Simulation summary

crystal	symmetry	case	method	remark	Q (V_Ru mechanism, equilibrium, Ru-rich, from the most stable site) [eV]	equilibrium Ea for Si-vacancy-assisted diffusion from the ground-state site, Ru-rich [eV]	equilibrium Ea for Ru-vacancy-assisted diffusion from the ground-state site, Si-rich [eV]	Q (V_Si mechanism, equilibrium, Si-rich, from the most stable site) [eV]
RuSi (ruthenium monosilicide)	Pm-3m	Ag in solid solution, Δμi ≤ 0 and vacancy E_f ≥ 0 as the only bounds on the rich limits, no limits from other compounds	r²SCAN	this method missed its lab check; may not be converged with the cell's size; this route is in doubt	5.74	2.70	4.93	2.97